An O atom (bonded to 2 Ga and 1 Zn; 2.36 Å from the defect) at an O vacancy (charge +2; the missing O was bonded to 2 Ga and 1 Zn; nearest metals Zn at 1.8 Å, Ga at 2.0 Å, Ga at 2.4 Å, Ga at 3.0 Å and Zn at 3.2 Å) in Ga-Zn-O in the amorphous phase (Ga:Zn at. ratio 1:1) was studied in r²SCAN (remark: such values missed their lab check; a learned potential made the glass; the sign means little, as η is near 1), where its ¹⁷O quadrupolar coupling constant C_Q equals 5.24 MHz and its electric field gradient asymmetry parameter equals 0.93.
Within HSE06, the Mg(Ga)–V(Ga) pair in wurtzite GaN (P63mc) (total spin moment of 3 μB in the -1 charge state and 2 μB in the -2 charge state) (remark: the spin is unsure; the pair isn't bound at some charges; such values missed their lab check) is found to have a lattice relaxation energy in charge state -1, starting from the relaxed structure of charge state -2 of 0.46 eV, a Huang–Rhys factor on the q = -1 potential energy surface, starting from the q = -2 structure of 11, an energy of the effective phonon mode at charge -1, 1D configuration coordinate for the -1/-2 transition of 33 meV, a lattice relaxation energy in charge state -2, starting from the relaxed structure of charge state -1 of 0.54 eV, a Huang–Rhys factor on the q = -2 potential energy surface, starting from the q = -1 structure of 12 and an energy of the effective phonon mode at charge -2, 1D configuration coordinate for the -1/-2 transition of 37 meV.
Within transition-state theory on PBEsol, a single Ni adatom at a close-packed step on the Ta(110) surface (remark: the same calculation in r2SCAN+rVV10 missed its lab check on barriers; the prefactor is assumed, and may be tenfold off) is found to have a frequency per pathway of exchange descent at the step edge at 25 °C of 0.051 s⁻¹, a frequency per pathway of exchange descent at the step edge at 100 °C of 27 s⁻¹, a frequency per pathway of exchange descent at the step edge at 250 °C of 34000 s⁻¹ and a frequency per pathway of exchange descent at the step edge at 400 °C of 1.8e+06 s⁻¹.
The etch step Cl(g) → Cl (on the site's own Si), with the surface's Ge-Si parted (the first reaction of Cl• near the Si-Si back bond of (*Ge)(*Si)SiCl2; once the site has reacted with 1 Cl2; Ge in place of one of the site's Si neighbours) on (2×1)-reconstructed Si(100) surface with each dimer atom capped by a single Cl (in-plane cell area of 1.18 nm²) was studied in transition-state theory on RPBE//r2SCAN+rVV10 (remark: r2SCAN+rVV10 missed its lab check on barriers; another bond may react more easily; includes the strain of a crowded layer; semilocal DFT tends to lower or remove radicals' barriers), where its base-10 logarithm of the first-order rate constant in s⁻¹ for reaction of the adsorbed reactant at 25 °C equals 6.6, its base-10 logarithm of the first-order rate constant in s⁻¹ for reaction of the adsorbed reactant at 250 °C equals 9.0 and its base-10 logarithm of the first-order rate constant in s⁻¹ for reaction of the adsorbed reactant at 600 °C equals 10.2.
Within r2SCAN on r2SCAN+rVV10 geometries, an N atom (in C9H24HfN3; bonded to 2 C and Hf, and to Al of the surface; one of 2 alike) of reacted Hf(NEtMe)4 (split into C9H24HfN3 (on Al and N) and C3H8N (on Al)) on clean AlN(10-10) slab (coverage 0.59 × 10¹⁴ cm⁻²) (remark: other products may be lower) is found to have a Bader charge on N in the ground state of -1.44 e, a N Bader charge (core-hole state, incl. hole charge) of -1.29 e, a Bader electrons gained by the adsorbate upon core-hole creation (overestimates the charge transfer) of 0.21 and a peak-to-peak variation of the initial-state nitrogen 1s shift among like atoms of 0.10 eV.
Within PBEsol on HSE06 geometries, the Te(O) defect in baddeleyite-type HfO2 (charge +1, spin 1/2, on the O site with 3 Hf at a mean 2.08 Å, about C1 symmetry, nucleus: O with 3 Hf at 2.09 to 2.34 Å, 2.43 Å from the atom with the most spin) (remark: this charge is never the stable one) is found to have an isotropic hyperfine parameter a for ¹⁷O of -39.6 MHz, a ¹⁷O anisotropic hfi parameter (A∥ − a)/2 of -20.8 MHz, a ¹⁷O nuclear quadrupole coupling e²Qq/h of 1.68 MHz and a spin-up minus spin-down electron count in the atom's Voronoi cell of 0.135 electrons.
Within r²SCAN, Ti5Si3 (P63/mcm) (Mn5Si3-type, (01-10)[2-1-10] shear, other stress components relaxed) (remark: run without spin, though a magnetic state lies lower at the highest stress) is found to have a relative volume change at 21% shear strain of 2.0 %, a relative volume change at 24.5% shear strain of 2.7 %, a relative volume change at 28% shear strain of 3.7 % and a relative volume change at 29.8% shear strain of 4.4 %.
Within harmonic transition-state theory on optB88-vdW//rev-vdW-DF2, HCN* dissociation to CH* + N* over Si-precovered, Si-terminated NbSi2(10-12) (3.9 adatoms/nm²) (A = 1.53 nm²) (remark: the same calculation in rev-vdW-DF2 missed its lab check on clean surfaces' barriers; the surface itself rearranges; an adsorbed state may be short-lived; the search may have missed a lower arrangement of the layer) is found to have a log₁₀(k_−1/s⁻¹), reverse step, per site with θ = 1 for each reacting adsorbate, T = 300 °C of -5.5.
Within HSE06, Mn on Ti's site in anatase TiO2 (I41/amd) (charge -2, spin 5/2, about D2d symmetry) is found to have a combined contribution of all manganese atoms to the net spin magnetisation of 4.53 electrons, a combined contribution of all oxygen atoms to the net spin magnetisation of 0.26 electrons and a combined contribution of all titanium atoms to the net spin magnetisation of 0.21 electrons.
Within harmonic transition-state theory on r2SCAN+rVV10//rev-vdW-DF2, the surface reaction (CH3)2NNH2_ads → CH3N(CH2)NH2_ads + H_ads on Ir(111) with 2.9 × 10¹⁴ cm⁻² of preadsorbed PF3 (A = 1.03 nm²) (remark: the same calculation in rev-vdW-DF2 missed its lab check on clean surfaces' barriers; any barrier to entering the layer is left out; may be too fast, as any rise to the separated fragments isn't counted) is found to have a log10 of the reactive sticking coefficient at 300 °C, neglecting site blocking by the layer of 0.0.
The S(O)–Sn(Si) pair in α-quartz SiO2 (charge -1, spin 1/2, about C1 symmetry, nucleus: Sn with 3 O at 1.98 to 2.01 Å and 1 S at 2.49 Å, part of the defect and with the most spin) was studied in DD-PBE0 on HSE06 geometries, where its spin-up minus spin-down electron count in the atom's Voronoi cell equals 0.412 electrons.
Within r²SCAN, a vacancy on an O site with 2 Y taking the place of 2 neighbouring Hf near the monoclinic HfO2(001)/a-SiO2 interface (interface 1, 0.2 Å deep in the monoclinic HfO2) (remark: one site in one model; a metastable level in HSE06; the same calculation in HSE06 missed its lab check) is found to have a CTL (-1/-2) relative to the m-HfO2 VBM of 2.56 eV.
Ru(cyclo[CCHCHCHCHCH]) on the mixed Al/Ru-terminated RuAl(110) surface was studied in RPBE//rev-vdW-DF2 (remark: the same calculation in rev-vdW-DF2 missed its lab check; an adsorbate's ring lies on the surface, and has nearly left its metal), where its formation energy referenced to solid Ru and gas-phase CH4 and H2 equals 8.02 eV.
Within HSE06, the Be(B) defect in cubic BAs (ground-state configuration in each charge state) (remark: not checked against measurements) is found to have a relaxation volume ΔV_rel of the -1 charge state, Fermi energy at the valence band edge of 5.4 Å³, a ΔV_rel (q = -1, EF = EC) of 6.4 Å³, a strain derivative of the defect formation energy, dE_f/dε, for biaxial tension in the (001) plane, q = -1, EF at the VBM of -74 meV/% and a strain derivative of the defect formation energy under uniaxial tension along [110], charge state -1, Fermi level at the VBM of -37 meV/%.
Within DD-r2SCAN, interstitial Pt in α-Al2O3 (R-3c) (net spin 0 μB at charge 0 and 1 μB at charge -1, in a metastable form at charge 0) (remark: one charge is never the lowest (negative U); one vibration describes it poorly; from an extrapolated curve; such values missed their lab check) is found to have a Huang–Rhys factor on the q = -1 potential energy surface, starting from the q = 0 structure of 92.
near-interfacial V_O in an amorphous La2O3/HfO2 bilayer, both layers amorphous (z = 2.3 Å into a-La2O3 (z = 0 at interface 1), bonding neighbors: 4 La) was studied in r²SCAN (remark: one site in one model; shallow levels aren't counted; includes a wider rearrangement of the stack; a lower structure may be missing), where its thermodynamically stable charge state with EF at the valence band maximum of amorphous La2O3 equals 2 e and its equilibrium charge state at EF = EC in a-La2O3 equals -1 e.
Within r²SCAN, a Ga atom (bonded to 4 O; 3.46 Å from the defect) at an O vacancy (charge +2; the missing O was bonded to 3 In and 1 Zn; nearest metals In at 2.2 Å, In at 2.4 Å, In at 2.4 Å, Zn at 2.9 Å and Ga at 3.5 Å) in amorphous indium gallium zinc oxide with an atomic ratio of In:Ga:Zn = 2:1:1 (remark: not checked against measurements; a learned potential made the glass; includes a lasting rearrangement of the glass; without the cell's charged background, about 0.2 eV higher per unit of positive charge; with the core hole its sign may differ) is found to have an initial-state Ga 1s core-level shift (CLS) from the mean Ga binding energy in the defect-free film of -0.55 eV and a Ga 1s BE shift (initial state only, same atom, defective minus pristine) of -0.07 eV.
gaseous NbCl5(PMe3) (name: pentachloro(trimethylphosphine)niobium) was studied in G0W0@ωB97X-D3(BJ)//ωB97X-D3(BJ) (remark: not checked against measurements), where its binding energy of occupied level 1, counted from the highest, with levels of like energy grouped equals 9.8 eV, its binding energy of occupied level 2, counted from the highest, with levels of like energy grouped equals 10.4 eV, its binding energy of occupied level 3, counted from the highest, with levels of like energy grouped equals 11.1 eV, its binding energy of occupied level 4, counted from the highest, with levels of like energy grouped equals 12.3 eV, its binding energy of occupied level 5, counted from the highest, with levels of like energy grouped equals 12.7 eV and its binding energy of occupied level 6, counted from the highest, with levels of like energy grouped equals 13.0 eV.
planar-constrained hexagonal h-ZnO with 25% of the cations replaced by Na and 25% by Al (zero external stress, random alloy modelled by one Zn24Na12Al12O48 SQS) was studied in HSE06 on r2SCAN+rVV10 geometries (remark: not checked against measurements), where its VBM position with the wurtzite VBM as zero, anion-aligned equals -0.19 eV and its lowest unoccupied level relative to that of the wurtzite phase, aligned at the anions equals 0.18 eV.
Ni-terminated δ-Ni2Si(100) slab with F in a subsurface interstitial position (b shortest, c longest (b < a < c), F layer of 5.7 nm⁻², 3 per cell, least tightly bound atom in the most stable site between 2.15 and 4.3 Å below the surface, with the others still on the surface) was studied in r2SCAN+rVV10 on rescaled rev-vdW-DF2 geometries (remark: the same calculation in rev-vdW-DF2 missed its lab check on pure metals; metastable, as a structure with a displaced host atom lies over 1 eV lower), where its relative energy (on-surface fluorine taken as zero) equals 4.58 eV.
Within LC-ωPBE-D3(BJ)/SMD//B3LYP-D4, the wet acid-etch step hydrolysing the Hf-O bond of HfF3-OSi(OH)3, a cluster model of Hf silicate, with H3O⁺ in water (3 additional explicit water molecules, 1 M etchant, hydrolysis) (remark: this method missed its lab check; the change with temperature is unreliable; B3LYP-D4 and ωB97M-V disagree, so the saddle may be misplaced; the metal has fewer neighbors than in many solids, so may react far more easily than its film; the metal may hold too few waters; ωB97M-V's barriers on metals are below measured ones; forms with a further bridge, which can be much lower, were left out) is found to have a log10 of the pseudo-first-order Eyring rate constant per bond in s⁻¹ at 80 °C and 1 mol/L etchant of 9.9 and a log10 of the pseudo-first-order Eyring rate constant per bond in s⁻¹ at 160 °C and 1 mol/L etchant of 10.5.
The Mg(Si)–C(i) pair in 4H-SiC (P63mc) (4H polytype, charge +1, Cs symmetry, local vibrational mode: the 6th highest of 8, mostly of atoms other than the defect's C and Mg, in a phonon gap) was studied in r²SCAN (remark: its lab check passed, but had no case like this), where its harmonic frequency shift on substituting ¹³C for ¹²C at a neighbouring site 1.52 Å from the defect C atom equals -17.8 cm-1.
Within optB86b-vdW on r2SCAN geometries, vacancy-assisted niobium migration in W2C (P-31m) (W sublattice, paired with V_W, rich limits at the elemental references or the onset of spontaneous vacancy formation, other compounds not considered) (remark: the same calculation in r2SCAN missed its lab check; diffusion in real samples may be far faster) is found to have a W-rich activation energy for diffusion via equilibrium vacancies of 4.70 eV and a C-rich activation energy for diffusion via equilibrium vacancies of 4.62 eV.
Within PBEsol on r2SCAN+rVV10 geometries, a shorted capacitor of wurtzite Al0.67Sc0.33N (0001) between Mo(110) electrodes (8 cation planes thick, ordered alloy with zigzag chains of the rarer cation, bcc Mo strained to fit the film, abrupt single-domain model, with Hf in place of all the outermost cations at its top interface) (remark: not checked against measurements; such voltages were far off in lab checks, mostly with the wrong sign) is found to have a built-in potential difference at zero D field (electron SBH, top minus bottom) of -0.16 V.
an uncharged 180° domain wall in an SnS-type monolayer of Ge2SSe (Ge and S above, Ge and Se below) (started between two rows, two walls per 6 cells) was studied in r2SCAN+rVV10 (remark: not checked against measurements; the wall may be at a saddle, and functionals differ widely), where its σDW (negative if stripe domains are more stable) equals 176.51 meV/Å and its polar displacement ratio u_max/u0 (peak between walls over uniform layer) equals 1.02.
Within LAK with a full core hole on r2SCAN geometries, an O atom (neighbours Zn at 2.01 Å (which has 4 O), Zn at 2.04 Å (5 O), In at 2.12 Å (5 O), In at 2.15 Å (5 O); 2.12 Å from the defect) at an O vacancy (charge +2; the missing O was bonded to 1 In, 1 Ga and 2 Zn; nearest metals Zn at 1.8 Å, In at 2.1 Å, Zn at 2.5 Å, Ga at 2.7 Å and Zn at 3.1 Å) in amorphous indium gallium zinc oxide with an atomic ratio of In:Ga:Zn = 2:1:3 (1 eV broadening, energies calibrated against the measured ZnO peak) (remark: such values missed their lab check; a learned potential made the glass; includes a lasting rearrangement of the glass) is found to have an O K-edge onset energy (σ = 0.25 Mb) of 531.17 eV, an O K-edge XAS centroid (528–548 eV) of 538.71 eV, an O K-edge XAS peak position (1st of 5 peaks) of 532.3 eV, an O K-edge absorption peak energy (2nd of 5 peaks) of 534.1 eV, an energy of the 3rd of 5 absorption maxima at the oxygen K edge of 538.3 eV and a location of the 4th of 5 maxima in the O K-edge absorption cross-section of 543.5 eV.
An O atom (of a hydroxyl; neighbours Zn at 2.09 Å (which has 4 O), In at 2.19 Å (6 O), In at 2.36 Å (6 O); H at 0.987 Å; 0.99 Å from the defect) at interstitial H (charge -1; as a hydroxyl; nearest metals Zn at 2.5 Å, Ga at 2.7 Å, In at 2.7 Å, Zn at 2.7 Å and In at 2.9 Å) in amorphous In-Ga-Zn oxide (In:Ga:Zn = 3:1:1) was studied in HSE06 ΔSCF on r2SCAN geometries (remark: a learned potential made the glass; it may ionize in a larger cell; metals trap two of the electrons, and in HSE06 such forms are almost never as stable as charge +1; without the cell's charged background, about 0.2 eV higher per unit of positive charge), where its O 1s chemical shift in binding energy, referenced to the average of all O sites in the defect-free film equals 0.31 eV.
The band of the antisymmetric N-H stretch of weakly hydrogen-bonded NH2 bonded to Hf and Si (the higher in wavenumber of 2 such; one mode per cell) at the reacting site before the step N-HfCl(NH2)2* + NH3 → N-Hf(NH2)3* + HCl (earlier: HfCl4 binds at N-H and loses Cl as HCl, then NH3 replaces the grafted group's Cl with NH2, releasing HCl (twice)) on (0001) face of beta-Si3N4 carrying 6.0 NH2 sites and 6.0 NH sites per nm² (simulation cell of 1.5 nm²) was studied in PBEsol (remark: such values missed their lab check in r2SCAN+rVV10), where its harmonic vibrational frequency equals 3503 cm-1.
The reaction Ge-S + H2 → Ge-H + H-S of one molecule with one Ge-S bond in GeS2 with an amorphous structure (single reaction site picked for a low TS: breaking bond 2.33 Å, first shell of attacked Ge 4 S, first shell of leaving S 3 Ge, angles to the bond at leaving atom 76° and 81°) was studied in r2SCAN+rVV10 (remark: a learned potential made the glass), where its zero-point correction ΔE_ZPE for the intact molecule adjacent to the bond before reaction (vs. isolated molecule and pristine glass) equals 0.04 eV and its ZPVE contribution to the reaction energy ΔEr (w.r.t. the gas-phase reactant and guest-free glass) equals 0.16 eV.
R3m InGaZnO4 with Ta substituted for 4% of the Ga atoms (4.9×10²⁰ cm⁻³) (periodically doped crystal, Ga and Zn segregated by layer, neutral dopants, cell held at the pristine r2SCAN size and shape, no spin-orbit interaction) was studied in r²SCAN (remark: the same calculation in HSE06 missed its lab check), where its computed Eg(doped) − Eg(undoped), taken between host-like band edges equals -0.008 eV.
initially unpassivated molybdenum (211) surface with sulfur adsorbed to an areal density of 16.5 atoms/nm² (cell area 0.97 nm²) was studied in rev-vdW-DF2//r2SCAN+rVV10 (remark: a rebuilt layer, which a real surface needn't reach; r2SCAN+rVV10 missed its lab check on level shifts; r2SCAN+rVV10's magnetism here may be an artefact), where its surface work function equals 5.34 eV and its Δφ vs. the unmodified surface equals 0.99 eV.
2H-stacked WS2 (P63/mmc) in which antimony substitutes for 2.08% of the sulfur atoms (impurity density 7.7×10²⁰ cm⁻³) (bulk layered material, ordered neutral dopants, lattice constants fixed at pristine r2SCAN+rVV10 values, SOC neglected) was studied in HSE06 on r2SCAN+rVV10 geometries (remark: not checked against measurements), where its Fermi-surface band velocity as a fraction of the undoped band's, corrected for folding by the dopant superlattice equals 0.89, its unfolded-band spectral weight at kF equals 77 %, its Sb contribution to the band at the Fermi level equals 7.4 % and its contribution of the replaced host atom to the band at the Fermi surface before doping equals 0.7 %.